DFT results

* Pb2AlNbO6 [Pmm2, orthorhombic]: GGA-PBEsol hole mass (harmonic mean over directions) 0.458 m_e, shear modulus (Hill average) 90.01 GPa, Young's modulus (Hill average) 227.6 GPa, Poisson's ratio (Hill average) 0.264, longitudinal speed of sound in a polycrystal 5.714 km/s
* BeMg3SeTe3 [P3m1, trigonal]: r²SCAN hole mass (harmonic mean over directions) 0.500 m_e
* BaLaNO [R3m, rhombohedral]: AM05 hole mass (harmonic mean over directions) 1.117 m_e, elastic constant C11 152.3 GPa, elastic constant C12 82.34 GPa, elastic constant C13 57.93 GPa, elastic constant C33 163.5 GPa
* ordered Ga0.8Al0.2N [I-4, tetragonal]: LDA hole mass (harmonic mean over directions) 0.458 m_e
* AuCuSb2Se4 [I-4]: HSE (remark: doubtful) hole mass (harmonic mean over directions) 0.679 m_e
* CsRhSe2 [P-3m1, trigonal]: HSE (remark: doubtful) hole mass (harmonic mean over directions) 1.404 m_e
* CaHgBr2 [R-3m]: LDA (remark: doubtful) hole mass (harmonic mean over directions) 1.878 m_e
* Ag2SnSeTe2 [Cmc21, orthorhombic]: HSE (remark: doubtful) hole mass (harmonic mean over directions) 0.579 m_e
* Pb2HfSnO6 [Imm2, orthorhombic]: TASK hole mass (harmonic mean over directions) 1.651 m_e
* ordered Ga0.2Al0.8P0.2As0.8 [Imm2, orthorhombic]: r²SCAN hole mass (harmonic mean over directions) 0.262 m_e
* In2Ga2AlN5 [Imm2]: GGA-PBEsol hole mass (harmonic mean over directions) 0.888 m_e, shear modulus (Hill average) 80.89 GPa, Young's modulus (Hill average) 208.4 GPa, Poisson's ratio (Hill average) 0.288, Vickers hardness (empirical estimate) 12.21 GPa
* Ba5Sb2P2 [Cc, monoclinic]: r²SCAN hole mass (harmonic mean over directions) 0.680 m_e, highest zone-centre vibration of the computed cell 268.2 cm⁻¹, energy of mixing from Ba5P4 and Ba5Sb4 in the Cmce structure 31.84 meV/atom